First-principles data

* Nb2Sn3S7Se3 (Cm), sheet, 1 layer: DFT-LDA (remark: doubtful: the gap is so narrow that the bands may be crossed or inverted) calculated energy band gap 0.10 eV
* BaScAuTe3 (Cmcm): HSE06 hybrid DFT calculated energy band gap 0.81 eV